Calculated properties

At the r²SCAN+rVV10 level, the etch step (*Ge)2GeBr2 + H2O(g) → (*Ge)GeBr2(OH) + *GeH (H2O breaking the Ge-Ge back bond; once the site has reacted with 1 Br2) on bromine-passivated Ge(100)-2×1 surface with one bromine atom on each dimer atom (supercell cross-section 1.28 nm²) (remark: not checked against measurements; includes the strain of a crowded layer; one ligand starts as a bridge to another atom) shows an adsorption energy of the pre-reaction complex (negative if exothermic) of -0.35 eV.

According to HSE06-D3(BJ)//r²SCAN+rVV10, the reaction O-AlMeCl* + NH2 → O-AlCl(CH2)* + NH3 (hydrogen abstraction by a radical; following O-H* + AlMe2Cl → O-AlMeCl* + CH4; the grafted Al is bonded to one O and one OH of the surface) on α-cristobalite SiO2(101) surface with 4.9 single silanol groups/nm² (slab area 1.63 nm² per cell) (remark: not checked against measurements; no other adsorption site was searched) has an energy of adsorption of the unreacted species (exothermic taken as negative) of -0.12 eV.

According to HSE06-D3(BJ)//r²SCAN+rVV10, the reaction GeCl4(g) → GeCl3* + Cl* (dissociative adsorption; GeCl3 goes to the Si rest atom and Cl to the Si adatom) at an adatom and the nearest rest atom (bare Si and bare Si) on clean Si(111) (2×2) reconstructed with adatoms (slab area 1.54 nm² per cell) (remark: not checked against measurements) has an energy of adsorption of the unreacted species (exothermic taken as negative) of -1.03 eV and a ΔE from reactants at infinite separation to product of -3.39 eV.

According to HSE06-D3(BJ)//r²SCAN+rVV10 with a ωB97M-V cluster correction, the etch step (*N)2(*NH)Hf(NH2) + HF(g) → (*N)2(*NH)HfF + NH3(g) (HF replacing NH2; Hf in place of the reacting Si atom; the site also has a dative bond to *NH) on NH2/NH-terminated β-Si3N4(0001) (6.0 NH2/nm², 6.0 NH/nm²) (supercell cross-section 1.50 nm²) (remark: not checked against measurements; a proton is already shared or passed in the adsorbed state) has an adsorption energy of the pre-reaction complex (negative if exothermic) of -0.95 eV.